Simulation summary

Calculations on the (100) surface plane of TiNi3Al4 (space group #139) (5.8 Å thick layer) with r2SCAN yield a work function of 4.53 eV.